In2Zn (space group #225) | DFT-PBEsol | K0 50 GPa
vacancy-ordered double perovskite Rb2SeBr6 | DFT-HSE06 | K0 10 GPa